DFT results

According to r²SCAN+D3(BJ)-ATM+SOC, Y2Sc4As3Te3 (P-1) (remark: doubtful: it includes the strain energy of another functional's geometry) has a ΔH_mix relative to Sc2AsTe (R-3m) and Y2AsTe (R-3m) of 16.02 meV per atom.
According to r²SCAN+D3(BJ)-ATM+SOC, Y5ScAs3Te3 (Cm) (remark: doubtful: it includes the strain energy of another functional's geometry) has a ΔH_mix relative to Sc2AsTe (R-3m) and Y2AsTe (R-3m) of 8.772 meV per atom.
According to rMS-RPBEl, YScAsTe (Cm) (remark: doubtful: it includes the strain energy of another functional's geometry) has a ΔH_mix relative to Sc2AsTe (R-3m) and Y2AsTe (R-3m) of 12.44 meV per atom.